First-principles data

amorphous In-Ga-Zn-O (In:Ga:Zn = 10:1:1), In atom (bonded to 5 O at 2.09 to 2.17 Å), defect-free, quenched sample 6 by LAK on r2SCAN geometries (remark: such values missed their lab check, which had only other elements; a learned potential made the glass) => ¹¹⁵In NMR quadrupolar coupling parameter C_Q -165 MHz
amorphous indium-zinc oxide (1:1 In:Zn), In atom (bonded to 5 O; 2.95 Å from the defect) at an O vacancy holding two H (charge +2; as one H on metal and a hydroxyl; the missing O was bonded to 2 In and 2 Zn; nearest metals Zn at 1.9 Å, In at 2.1 Å, Zn at 2.6 Å, In at 3.0 Å and In at 3.6 Å) by r²SCAN (remark: such values missed their lab check, which had only other elements; a learned potential made the glass) => ¹¹⁵In NMR quadrupolar coupling parameter C_Q -104 MHz, asymmetry ηQ of the quadrupole coupling tensor 0.70
amorphous In2O3, In atom (with a share of the trapped electrons; neighbours O at 2.16, 2.19, 2.24, 2.28 and 2.30 Å; nearest metal In at 3.06 Å; 2.09 Å from the defect) at an O vacancy with one H 2.8 Å away (charge -1; as H on metal; the missing O was bonded to 4 In; the metals nearest to the vacant site are In at 1.8 Å, In at 2.1 Å, In at 2.1 Å, In at 2.6 Å and In at 3.7 Å) by r²SCAN (remark: such values missed their lab check, which had only other elements; a learned potential made the glass; it may ionize in a larger cell; metals trap two of the electrons, and in HSE06 such forms are almost never as stable as charge +1) => ¹¹⁵In NMR quadrupolar coupling parameter C_Q 142 MHz, asymmetry ηQ of the quadrupole coupling tensor 0.62
amorphous In-Ga-Zn-O (In:Ga:Zn = 3:2:1), In atom (bonded to 6 O; 3.71 Å from the defect) at an O vacancy holding one H (charge -1; as H on metal; the missing O was bonded to 2 In and 2 Ga; nearest metals Ga at 1.6 Å, Ga at 1.7 Å, In at 2.5 Å, In at 2.9 Å and In at 3.5 Å) by HSE06 on r2SCAN geometries (remark: such values missed their lab check, which had only other elements; a learned potential made the glass; metals trap two of the electrons, and in HSE06 such forms are almost never as stable as charge +1; includes a lasting rearrangement of the glass; the sign means little, as η is near 1) => ¹¹⁵In NMR quadrupolar coupling parameter C_Q -292 MHz
amorphous indium-gallium oxide (3:1 In:Ga), In atom (bonded to 5 O and 1 H; to 5 O without the defect; 2.09 Å from the defect) at an O vacancy with one H 2.6 Å away (charge -1; as H on metal; the missing O was bonded to 3 In; the metals nearest to the vacant site are In at 1.6 Å, In at 2.2 Å, In at 2.5 Å, In at 2.8 Å and Ga at 3.0 Å) by r²SCAN (remark: such values missed their lab check, which had only other elements; a learned potential made the glass; it may ionize in a larger cell; metals trap two of the electrons, and in HSE06 such forms are almost never as stable as charge +1) => ¹¹⁵In NMR quadrupolar coupling parameter C_Q 201 MHz, asymmetry ηQ of the quadrupole coupling tensor 0.85
amorphous indium-zinc oxide (2:1 In:Zn), In atom (bonded to 6 O; 3.49 Å from the defect) at interstitial H (charge -1; as a hydroxyl; nearest metals Zn at 2.2 Å, In at 2.3 Å, In at 2.4 Å, In at 2.6 Å and Zn at 2.7 Å) by LAK on r2SCAN geometries (remark: such values missed their lab check, which had only other elements; a learned potential made the glass; it may ionize in a larger cell; metals trap two of the electrons, and in HSE06 such forms are almost never as stable as charge +1; includes a lasting rearrangement of the glass) => ¹¹⁵In NMR quadrupolar coupling parameter C_Q 144 MHz
amorphous indium-gallium oxide (1:2 In:Ga), In atom (bonded to 5 O and 1 H; to 6 O without the defect; 2.11 Å from the defect) at interstitial H (charge -1; as H on metal; nearest metals Ga at 1.7 Å, In at 2.1 Å, Ga at 2.5 Å, Ga at 3.1 Å and Ga at 3.4 Å) by r²SCAN (remark: such values missed their lab check, which had only other elements; a learned potential made the glass; usually not the lowest form at this charge) => ¹¹⁵In NMR quadrupolar coupling parameter C_Q -287 MHz, asymmetry ηQ of the quadrupole coupling tensor 0.39
amorphous In-Ga-Zn-O (In:Ga:Zn = 2:1:3), In atom (with a share of the trapped electrons; neighbours O at 2.07, 2.21, 2.27 and 2.46 Å; nearest metal Zn at 2.55 Å; 1.76 Å from the defect) at an O vacancy (charge 0; the missing O was bonded to 1 In and 2 Zn; nearest metals Zn at 1.2 Å, In at 1.8 Å, Zn at 2.5 Å, Zn at 3.3 Å and Zn at 3.3 Å) by HSE06 on r2SCAN geometries (remark: such values missed their lab check, which had only other elements; a learned potential made the glass; the sign means little, as η is near 1) => ¹¹⁵In NMR quadrupolar coupling parameter C_Q 414 MHz, asymmetry ηQ of the quadrupole coupling tensor 0.91
amorphous In-Ga-Zn-O (In:Ga:Zn = 4:1:1), In atom (bonded to 6 O at 2.12 to 2.41 Å), defect-free, quenched sample 7 by LAK on r2SCAN geometries (remark: such values missed their lab check, which had only other elements; a learned potential made the glass) => ¹¹⁵In NMR quadrupolar coupling parameter C_Q 136 MHz
amorphous indium-zinc oxide (5:1 In:Zn), In atom (bonded to 6 O at 2.07 to 2.28 Å), defect-free, quenched sample 3 by LAK on r2SCAN geometries (remark: such values missed their lab check, which had only other elements; a learned potential made the glass; the sign means little, as η is near 1) => ¹¹⁵In NMR quadrupolar coupling parameter C_Q 144 MHz
amorphous indium-gallium oxide (1:1 In:Ga), In atom (neighbours O at 2.07, 2.07, 2.13, 2.17 and 2.18 Å; nearest metal Ga at 3.14 Å; 2.66 Å from the defect) at interstitial H (charge +1; as a hydroxyl; nearest metals In at 2.7 Å, In at 2.7 Å, In at 2.8 Å, Ga at 3.0 Å and Ga at 3.4 Å) by LAK on r2SCAN geometries (remark: such values missed their lab check, which had only other elements; a learned potential made the glass; the sign means little, as η is near 1) => ¹¹⁵In NMR quadrupolar coupling parameter C_Q 67 MHz, asymmetry ηQ of the quadrupole coupling tensor 0.90
amorphous In-Ga-Zn-O (In:Ga:Zn = 2:1:1), In atom (bonded to 4 O and 1 H; to 6 O without the defect; 1.86 Å from the defect) at an O vacancy holding one H (charge -1; as H on metal; the missing O was bonded to 3 In and 1 Zn; nearest metals Zn at 1.7 Å, In at 1.9 Å, In at 2.0 Å, In at 2.4 Å and Ga at 3.7 Å) by HSE06 on r2SCAN geometries (remark: such values missed their lab check, which had only other elements; a learned potential made the glass; it may ionize in a larger cell; metals trap two of the electrons, and in HSE06 such forms are almost never as stable as charge +1) => ¹¹⁵In NMR quadrupolar coupling parameter C_Q 173 MHz
amorphous InGaZnO4 of low density (5.24 g/cm³), In atom (bonded to 4 O and 1 H; to 5 O without the defect; 1.84 Å from the defect) at an O vacancy holding two H (charge 0; as two H on metals; the missing O was bonded to 1 In, 1 Ga and 1 Zn; nearest metals Ga at 1.7 Å, Zn at 2.0 Å, In at 2.6 Å, Zn at 3.0 Å and In at 3.6 Å) by r²SCAN (remark: such values missed their lab check, which had only other elements; a learned potential made the glass; includes a lasting rearrangement of the glass) => ¹¹⁵In NMR quadrupolar coupling parameter C_Q -174 MHz, asymmetry ηQ of the quadrupole coupling tensor 0.52
amorphous In-Ga-Zn-O (In:Ga:Zn = 2:3:1), In atom (with a share of the trapped electrons; neighbours O at 2.11, 2.18 and 2.21 Å; nearest metal Ga at 2.63 Å; 3.56 Å from the defect) at interstitial H (charge -1; as a hydroxyl; nearest metals Zn at 2.3 Å, Zn at 2.4 Å, Ga at 2.5 Å, Ga at 2.6 Å and Zn at 2.7 Å) by LAK on r2SCAN geometries (remark: such values missed their lab check, which had only other elements; a learned potential made the glass; metals trap two of the electrons, and in HSE06 such forms are almost never as stable as charge +1) => ¹¹⁵In NMR quadrupolar coupling parameter C_Q -344 MHz, asymmetry ηQ of the quadrupole coupling tensor 0.44
amorphous indium-zinc oxide (1:2 In:Zn), In atom (bonded to 5 O; to 6 O without the defect; 2.65 Å from the defect) at an O vacancy with two H 4.3 Å away (charge 0; as two H on metals; the missing O was bonded to 4 In; the metals nearest to the vacant site are In at 2.2 Å, In at 2.7 Å, In at 2.7 Å, In at 2.9 Å and Zn at 3.0 Å) by HSE06 on r2SCAN geometries (remark: such values missed their lab check, which had only other elements; a learned potential made the glass; includes a lasting rearrangement of the glass) => ¹¹⁵In NMR quadrupolar coupling parameter C_Q 362 MHz
amorphous indium-gallium oxide (2:1 In:Ga), In atom (bonded to 6 O at 2.06 to 2.39 Å), defect-free, quenched sample 7 by r2SCAN with semicore states (remark: such values missed their lab check, which had only other elements; a learned potential made the glass; the sign means little, as η is near 1) => ¹¹⁵In NMR quadrupolar coupling parameter C_Q -286 MHz